DFT results

With DFT-HSE06, we obtain for the (11-20) surface of F6 Mo1 Zn1 (space group R-3, No. 148) (5.2 Å thick film) an electron affinity of 4.10 eV.